Computed values

* Pd7Ni2Sn2Sb (P-3m1): DFT (PBEsol) electronic DOS in a window of about ±0.4 eV centered on the Fermi energy 0.540 states/eV per atom
* C6H2Br4 (P21/c): rVV10 mass per unit volume 3.083 g/cm^3, avg. NN distance rNN 1.468 Å, unit-cell edge length a 6.328 Å, unit-cell parameter b 10.76 Å, unit-cell edge length c 7.092 Å, angle between the a and c axes of the conventional cell 118.6 °